DFT results

compound; theory; remark; thermochemical threshold energy at 0 K [eV]
gas-phase DEA reaction BrF3 + e⁻ → BrF2⁻ + F; B2GP-PLYP-D3(BJ)//ωB97X-D3(BJ); not checked against measurements; -2.32